Simulation summary

## a-Ga2O3, Ga atom (bonded to 4 O; 3.64 Å from the defect) at an O vacancy holding one H (charge +1; as H on metal; the missing O was bonded to 3 Ga; nearest metals Ga at 1.9 Å, Ga at 2.2 Å, Ga at 2.2 Å, Ga at 3.2 Å and Ga at 3.4 Å)
DFT-r2SCAN results
remark: not checked against measurements; a learned potential made the glass; without the cell's charged background, about 0.2 eV higher per unit of positive charge; with the core hole its sign may differ
initial-state Ga 1s binding energy relative to the average for gallium in the defect-free film: -0.15 eV
initial-state ΔBE(Ga 1s) vs. the same atom without the defect: 0.08 eV